Relaxed structures from a DFT study of these cases, among others:
- the reaction HfH2* + F* + H2(g) → HfH3* + HF(g) at a top Hf atom (originally bonded to 6 F) on HfF4(-111)
- the reaction HfH3* + F* → Hf vacancy + HfH3F(g) at a top Hf atom (originally bonded to 6 F) on HfF4(-111)
- the reaction Hf* + 4 F* → Hf vacancy + HfF4(g) at a top Hf atom (originally bonded to 6 F) on HfF4(-111)
- the reaction Hf* + 4 F* + 3 H2(g) → Hf vacancy + HfH3F(g) + 3 HF(g) at a top Hf atom (originally bonded to 6 F) on HfF4(-111)
- the etch reaction HfF4(s) + 3 H2(g) → HfH3F(g) + 3 HF(g) of bulk HfF4 (C2/c)
- the reaction HfH2* + F* + SiH4(g) → HfH3* + SiH3F(g) at a top Hf atom (originally bonded to 6 F) on HfF4(-111)
- the reaction Hf* + 4 F* + 3 SiH4(g) → Hf vacancy + HfH3F(g) + 3 SiH3F(g) at a top Hf atom (originally bonded to 6 F) on HfF4(-111)
- a top Hf atom (originally bonded to 6 F) carrying 2 H (the surface has 2 F fewer) on HfF4(-111)

They can include metastable forms and reference structures, such as a clean host or a free molecule. Learned potentials proposed many of the starting structures, and made any amorphous part.

A slab (F153H3Hf39), relaxed in r2SCAN+rVV10 with the first 69 atoms held:
195
Lattice="12.5099 0 0 -5.5877 14.193 0 0 0 35" pbc="T T F"
F 2.806 2.562 6
F 9.289 7.303 6.003
F 3.25 12.025 6.001
F 7.399 2.317 6.46
F 1.357 7.042 6.458
F 7.832 11.774 6.458
F 9.179 4.508 6.99
F 3.135 9.234 7.002
F -2.896 13.965 7
Hf 2.873 1.562 7.592
Hf 9.352 6.297 7.591
Hf 3.318 11.026 7.593
F 4.962 1.694 7.654
F -1.068 6.424 7.657
F 5.406 11.157 7.656
F 10.967 2.08 7.878
F 4.935 6.812 7.878
F -1.099 11.543 7.879
F 0.926 1.595 8.066
F 7.404 6.326 8.066
F 1.37 11.058 8.068
Hf 6.797 2.468 8.224
Hf 0.766 7.2 8.225
Hf 7.242 11.93 8.226
F 5.95 4.295 8.403
F -0.084 9.026 8.404
F 6.392 13.757 8.407
F 2.838 3.26 8.813
F 9.318 7.992 8.816
F 3.283 12.723 8.813
F 7.476 0.687 8.967
F 1.449 5.42 8.967
F 7.925 10.15 8.967
F 8.323 3.148 9.326
F 2.291 7.88 9.329
F -3.742 12.61 9.329
F 3.163 0.768 9.55
Hf 11.789 1.54 9.489
F 9.638 5.498 9.549
Hf 5.758 6.271 9.489
Hf -0.275 11.001 9.49
F 3.607 10.232 9.551
F 9.937 0.584 9.859
F 3.909 5.311 9.859
F -2.126 10.045 9.86
F 5.786 2.323 10.029
F 0.604 3.093 10.028
F -0.245 7.053 10.029
F 7.082 7.824 10.027
F 6.231 11.78 10.029
F 1.05 12.554 10.03
F 10.603 3.17 10.136
F 4.571 7.9 10.135
F -1.461 12.632 10.136
F 0.861 0.434 10.394
F 7.336 5.162 10.395
F 1.303 9.893 10.395
Hf 2.266 4.192 10.596
Hf 8.743 8.924 10.597
Hf 2.71 13.655 10.597
F 3.833 2.986 11.087
Hf 9.09 4.203 11.057
F -2.197 7.72 11.088
Hf 3.058 8.934 11.057
F 4.281 12.452 11.087
Hf -2.975 13.665 11.057
F 6.87 0.623 11.476
F 0.838 5.354 11.476
F 7.316 10.086 11.477
F 11.541 1.489 11.606
F 5.511 6.224 11.616
F -0.535 10.929 11.624
F 4.404 0.502 11.701
F -1.623 5.23 11.69
F 4.832 9.95 11.689
F 7.499 3.021 11.784
F 1.443 7.772 11.787
F -4.549 12.47 11.79
Hf -0.499 6.924 12.042
Hf 5.981 11.639 12.045
Hf 5.541 2.187 12.055
F 9.229 0.4 12.24
F 3.201 5.137 12.238
F 1.712 3.067 12.318
F 8.18 7.77 12.272
F -2.853 9.867 12.251
F 2.112 12.547 12.337
F 2.083 0.624 12.648
F 9.863 3.012 12.592
F 8.561 5.351 12.637
F 3.817 7.735 12.57
F -2.179 12.479 12.582
F 2.485 10.06 12.661
F 5.468 4.083 12.849
F 5.931 13.536 12.808
F -0.6 8.815 12.914
Hf 10.647 1.26 13.449
F 3.938 2.234 13.441
F -2.093 6.945 13.421
F 4.341 11.684 13.365
Hf 4.612 5.998 13.454
Hf -1.463 10.732 13.466
F 0.122 1.593 13.814
F 6.344 1.591 13.843
F 0.299 6.332 13.815
F 6.607 6.291 13.822
F 6.683 10.966 13.833
F 0.522 11.01 13.858
Hf 2.465 11.557 14.139
Hf 2.059 2.122 14.182
Hf 8.542 6.863 14.154
F 2.706 6.264 14.328
F -3.365 11.075 14.32
F 8.75 1.489 14.354
F 8.015 8.81 14.473
F 1.436 4.052 14.571
F 1.85 13.512 14.682
F 4.723 7.532 14.896
F -1.319 12.277 14.931
F 2.669 0.247 15
F 10.732 2.781 14.956
F 9.165 4.995 14.978
F 3.269 9.791 15.011
F 10.799 0.077 15.081
F 4.767 4.845 15.171
F -1.438 9.63 15.249
Hf 1.195 5.906 15.649
F 3.826 12.172 15.554
Hf 7.268 1.141 15.693
F 3.441 2.545 15.749
F -0.698 4.928 15.745
F -2.581 7.285 15.722
Hf 7.681 10.608 15.668
F 5.269 0.242 15.794
F 5.957 9.474 15.898
F 6.542 12.334 15.944
F 0.985 2.063 16.004
F 7.507 6.86 15.97
F 1.516 11.448 16.003
F 6.033 2.69 16.132
F -0.053 7.462 16.106
F 8.566 2.665 16.535
Hf 10.108 4.014 16.501
F 2.736 4.845 16.484
F 2.525 7.411 16.514
Hf 4.112 8.685 16.542
Hf -1.969 13.434 16.516
F -3.548 9.419 16.63
F -3.39 12.001 16.578
F 8.988 0.235 16.706
Hf 4.89 13.041 17.009
Hf 4.411 3.837 17.12
Hf -1.676 8.557 17.155
F 5.277 7.169 17.348
F 0.123 9.652 17.346
H 4.935 11.087 17.303
F 1.99 0.204 17.433
F 6.155 4.893 17.385
F -0.605 12.099 17.391
F 11.843 0.329 17.47
F 11.365 2.692 17.467
F 8.586 5.007 17.466
H 7.251 10.778 17.516
F 6.856 0.683 17.618
F 0.851 5.616 17.633
F 2.678 9.778 17.555
Hf 7.264 6.602 18.012
F 3.028 12.345 18.047
Hf 0.749 1.826 18.059
F 2.566 2.698 18.07
F -1.646 5.012 18.098
F 9.18 7.396 18.102
Hf 1.245 11.258 18.068
F 4.273 0.124 18.218
H 4.787 9.146 18.196
F -2.046 9.79 18.544
F 5.186 2.498 18.578
F 3.98 4.871 18.645
F -0.784 7.378 18.657
F 6.922 8.517 18.724
F 5.714 12.545 18.831
Hf 5.969 10.451 19.02
F 0.401 3.605 19.222
F 0.813 12.989 19.292
Hf 5.855 0.769 19.481
Hf -0.13 5.59 19.477
F 0.72 0.951 19.715
F 7.154 5.889 19.741
F 1.169 10.379 19.715
F 4.436 10.497 20.132
F 7.442 1.472 20.21
F 7.354 10.705 20.276
F 1.375 6.264 20.371
F -1.384 5.375 20.861
F 4.725 0.663 20.975

A slab (F153H3Hf39), relaxed in r2SCAN+rVV10 with the first 69 atoms held:
195
Lattice="12.5099 0 0 -5.5877 14.193 0 0 0 35" pbc="T T F"
F 2.806 2.562 6
F 9.289 7.303 6.003
F 3.25 12.025 6.001
F 7.399 2.317 6.46
F 1.357 7.042 6.458
F 7.832 11.774 6.458
F 9.179 4.508 6.99
F 3.135 9.234 7.002
F -2.896 13.965 7
Hf 2.873 1.562 7.592
Hf 9.352 6.297 7.591
Hf 3.318 11.026 7.593
F 4.962 1.694 7.654
F -1.068 6.424 7.657
F 5.406 11.157 7.656
F 10.967 2.08 7.878
F 4.935 6.812 7.878
F -1.099 11.543 7.879
F 0.926 1.595 8.066
F 7.404 6.326 8.066
F 1.37 11.058 8.068
Hf 6.797 2.468 8.224
Hf 0.766 7.2 8.225
Hf 7.242 11.93 8.226
F 5.95 4.295 8.403
F -0.084 9.026 8.404
F 6.392 13.757 8.407
F 2.838 3.26 8.813
F 9.318 7.992 8.816
F 3.283 12.723 8.813
F 7.476 0.687 8.967
F 1.449 5.42 8.967
F 7.925 10.15 8.967
F 8.323 3.148 9.326
F 2.291 7.88 9.329
F -3.742 12.61 9.329
F 3.163 0.768 9.55
Hf 11.789 1.54 9.489
F 9.638 5.498 9.549
Hf 5.758 6.271 9.489
Hf -0.275 11.001 9.49
F 3.607 10.232 9.551
F 9.937 0.584 9.859
F 3.909 5.311 9.859
F -2.126 10.045 9.86
F 5.786 2.323 10.029
F 0.604 3.093 10.028
F -0.245 7.053 10.029
F 7.082 7.824 10.027
F 6.231 11.78 10.029
F 1.05 12.554 10.03
F 10.603 3.17 10.136
F 4.571 7.9 10.135
F -1.461 12.632 10.136
F 0.861 0.434 10.394
F 7.336 5.162 10.395
F 1.303 9.893 10.395
Hf 2.266 4.192 10.596
Hf 8.743 8.924 10.597
Hf 2.71 13.655 10.597
F 3.833 2.986 11.087
Hf 9.09 4.203 11.057
F -2.197 7.72 11.088
Hf 3.058 8.934 11.057
F 4.281 12.452 11.087
Hf -2.975 13.665 11.057
F 6.87 0.623 11.476
F 0.838 5.354 11.476
F 7.316 10.086 11.477
F 11.536 1.477 11.604
F 5.515 6.229 11.618
F -0.53 10.935 11.621
F 4.404 0.502 11.703
F -1.625 5.23 11.694
F 4.836 9.947 11.685
F 7.497 3.023 11.783
F 1.447 7.767 11.785
F -4.554 12.473 11.791
Hf -0.499 6.922 12.043
Hf 5.979 11.639 12.044
Hf 5.541 2.189 12.056
F 9.229 0.394 12.244
F 3.203 5.143 12.235
F -2.848 9.864 12.245
F 1.716 3.077 12.325
F 8.181 7.771 12.277
F 2.112 12.545 12.333
F 2.081 0.629 12.645
F 9.859 3.008 12.586
F 8.559 5.355 12.637
F 3.817 7.738 12.571
F -2.185 12.476 12.579
F 2.486 10.059 12.659
F 5.466 4.087 12.845
F 5.926 13.529 12.826
F -0.59 8.816 12.897
F 3.938 2.235 13.444
F -2.096 6.956 13.423
F 4.342 11.669 13.362
Hf 10.648 1.259 13.455
Hf 4.611 6.004 13.455
Hf -1.457 10.728 13.457
F 0.121 1.616 13.798
F 6.349 1.599 13.843
F 0.295 6.327 13.819
F 6.606 6.291 13.833
F 6.694 10.973 13.839
F 0.525 11.006 13.853
Hf 2.462 11.56 14.136
Hf 2.058 2.122 14.184
Hf 8.54 6.86 14.163
F 2.703 6.26 14.327
F -3.374 11.054 14.3
F 8.753 1.482 14.358
F 7.989 8.812 14.47
F 1.426 4.046 14.596
F 1.84 13.513 14.674
F 10.726 2.797 14.944
F 4.715 7.547 14.894
F -1.322 12.272 14.919
F 2.677 0.25 14.988
F 9.16 4.99 14.973
F 3.261 9.797 15.014
F 10.836 0.113 15.109
F 4.766 4.846 15.166
F -1.42 9.619 15.222
F 3.821 12.185 15.537
Hf 7.268 1.14 15.695
Hf 1.194 5.905 15.653
F -2.573 7.266 15.73
Hf 7.693 10.61 15.656
F 5.268 0.244 15.781
F 3.434 2.553 15.752
F -0.705 4.935 15.759
F 5.953 9.493 15.916
F 0.975 2.021 16.003
F 7.51 6.873 15.986
F 1.509 11.455 16.001
F 6.503 12.301 15.968
F 6.03 2.69 16.134
F -0.05 7.461 16.109
F 8.559 2.668 16.536
Hf 10.103 4.011 16.503
F 2.745 4.861 16.492
F 2.521 7.423 16.509
Hf 4.106 8.697 16.545
F -3.39 12.015 16.524
Hf -1.965 13.44 16.503
F -3.505 9.416 16.57
F 8.979 0.241 16.698
Hf 4.858 13.019 17.031
Hf 4.418 3.845 17.119
Hf -1.67 8.554 17.15
F 5.267 7.179 17.335
F 0.119 9.649 17.328
H 4.855 11.078 17.333
F 1.977 0.183 17.423
F 11.364 2.655 17.446
F 6.151 4.906 17.377
F -0.612 12.102 17.38
F 8.597 5.028 17.451
F 11.809 0.254 17.614
F 6.843 0.678 17.618
F 0.849 5.614 17.637
F 2.655 9.783 17.555
F 7.303 10.751 17.681
Hf 7.252 6.621 18.036
F 2.993 12.376 18.036
Hf 0.746 1.806 18.065
F 2.547 2.693 18.061
F -1.648 4.971 18.122
F 9.155 7.434 18.109
Hf 1.23 11.257 18.069
F 4.263 0.129 18.207
H 4.741 9.117 18.241
F -2.045 9.817 18.512
F 5.178 2.498 18.576
F 3.983 4.862 18.655
F -0.81 7.36 18.66
F 6.846 8.461 18.841
H 5.608 12.416 18.751
Hf 5.805 10.461 19.106
F 0.392 3.589 19.217
F 0.788 12.985 19.295
Hf 5.838 0.766 19.482
Hf -0.134 5.573 19.482
F 0.801 0.958 19.736
F 7.194 5.812 19.725
F 1.1 10.371 19.709
F 4.154 10.672 20.01
F 7.429 1.456 20.214
F 1.369 6.278 20.356
F 6.954 10.672 20.588
F -1.351 5.319 20.891
F 4.702 0.664 20.971
